bare Mo(110) versus amorphous TiO2 with 4.1 OH per nm², initial uptake of MoCl5 after the inhibitor 3-hexyne (100 Pa; a full layer wherever it stays), precursor at 10 Pa by transition-state theory on r2SCAN+rVV10 (no better than guessing on published processes) (remark: this method missed its lab check on sticking probabilities; first steps on ideal surfaces, not a film's selectivity; one patch of a glass that a learned potential made; the limits are for a further step that takes 1 s or no time; this approach missed its lab check on selectivity; uptake on Mo(110) is rough; uptake on TiO2 is rough) → log10 uptake-rate ratio, Mo(110) over TiO2, at 400 °C (lower bound) -2.4, log10 uptake-rate ratio, Mo(110) over TiO2, at 550 °C (lower bound) -4.8, upper limit of log10(R_Mo(110)/R_TiO2) for uptake at 400 °C 0.1, upper limit of log10(R_Mo(110)/R_TiO2) for uptake at 550 °C 0.4